DFT results

Compound & Space group & System & Functional & Result \\
\hline
BiRhI$_6$ & No. 5 & -0.75% uniaxial strain along [100] & AK13 & calculated VBM–CBM gap 1.41 eV \\
MnNiAl$_2$ & No. 65 & - & DFT-PBEsol & near-Fermi-level density of states (DOS, window half-width ≈ 0.4 eV) 0.490 states/eV per atom; spin polarization around the Fermi energy -24.09 %; highest Γ-point phonon frequency of the simulation cell 360.4 1/cm; largest single-site spin moment (m$_{max}$) 2.125 μ_B \\
Zr$_2$Pt$_2$S$_2$Te$_5$Se & No. 8 & - & DFT-r2SCAN & near-Fermi-level density of states (DOS, window half-width ≈ 0.4 eV) 0.234 states/eV per atom \\
NbRu3Si4 & R3 & - & DFT (LDA) & near-Fermi-level density of states (DOS, window half-width ≈ 0.2 eV) 0.543 states/eV per atom \\